r2SCAN+rVV10 predicts that the reaction N-Ta(NtBu)(NEt2)2* + NH3 + NH3 → N-Ta(NtBu)(NH2)(NEt2)* + HNEt2 + NH3 (co-reactant's ligand exchange; following N-H* + Ta(NtBu)(NEt2)3 → N-Ta(NtBu)(NEt2)2* + HNEt2; the grafted Ta is bonded to one NH of the surface) on (0001) face of β-Si3N4 bearing 6.0 NH2 and 6.0 NH per 100 Å² (1.50 nm² surface cell) has a Ta–N interatomic distance for the new bond in the product structure of 1.98 Å.